Compound & Space group & Method & Remark & Highest-frequency Γ mode without LO–TO splitting [cm^-1] \\
\hline
PtMn intermetallic & Pm-3m & BEEF-vdW & not the ground state; without LO-TO splitting & 183 \\